First-principles data

Crystal, Method, Result
substitutional Zr on the W site next to S vacancy in freestanding 2H-WS2 monolayer, dielectric-dependent range-separated hybrid r²SCAN, lowest-energy charge state for a mid-gap Fermi level -1 e; most positive stable charge state 1 e; q_min (stable charge states) -2 e
S_Se in free-standing monolayer 2H-MoSe2, dielectric-dependent range-separated hybrid r²SCAN, lowest-energy charge state for a mid-gap Fermi level 0.00 e; sole stable charge state 0.00 e
"Si-substituted h-BN monolayer with an adjacent V_N, Si on the B sublattice, free-standing", r²SCAN+rVV10, lowest-energy charge state for a mid-gap Fermi level 0.00 e
Re on W's site beside an adatom of H in free-standing monolayer 2H-WSe2, DFT-HSE06, lowest-energy charge state for a mid-gap Fermi level 0.00 e; most positive stable charge state 1 e; q_min (stable charge states) 0.00 e
Al_S in free-standing monolayer 2H-MoS2, rev-vdW-DF2, lowest-energy charge state for a mid-gap Fermi level 0.00 e
an adatom of O on free-standing monolayer 2H-MoTe2, r²SCAN+rVV10, lowest-energy charge state for a mid-gap Fermi level 0.00 e